Calculated properties

We ran HSE on a Se_S center (site 1 of 3) in hexagonal SnCuY₃S₇ (P6₃, no. 173) (on 1 of 14 sublattice sites) and found that its calculated largest energy gap near the Fermi level is 2.600 eV and its calculated E_gap (HOMO-LUMO) is 2.600 eV.

When cubic MoNb (Pm-3m, no. 221) is calculated with PET-OMAD-S (machine-learned potential), the average volume per atom is 16 Å3/atom.

We ran r2SCAN+D3(BJ) on a V_S (q = 0) center (site 4 of 6) in triclinic Zr₂Hf₃S₆Te₄ (P1, no. 1) (30-atom supercell, elemental reference states) and found that its ΔEf is 4.2 eV.

When tetragonal AlTa₄Si (P4/mcc, no. 124) is calculated with r2SCAN+D3(BJ)-ATM, the D(E) averaged from about 0.4 eV below to about 0.4 eV above EF is 0.547 states/eV per atom.

When wurtzite-derived BeSiN₂(100) (5.0 Å thin film) is calculated with GGA-PBEsol, the ionization potential is 5.8 eV.

We ran r²SCAN on orthorhombic AlFe₂MnNb₂ (Cmcm, no. 63) and found that its density is 7.565 g/cc, its nearest-neighbor distance averaged over all atoms is 2.541 Å, its lattice parameter along the a axis is 4.846 Å, its cell length b is 8.516 Å, its unit-cell parameter c is 8.072 Å and its average distance between Mn and its 12 nearest neighbours is 2.662 Å.

When orthorhombic Cu₅AuPt₆(010) (Immm, no. 71) (10.9 Å thin film) is calculated with r²SCAN, the nearest-neighbor distance averaged over all atoms is 2.602 Å, the slab thickness between the outermost nuclei is 10.55 Å and the minimum distance between any two atoms is 2.540 Å.

When tetragonal GdTe₂(100) (P4/nmm, no. 129) (8.8 Å thin film) is calculated with GGA-PBEsol, the ionization potential is 4.9 eV.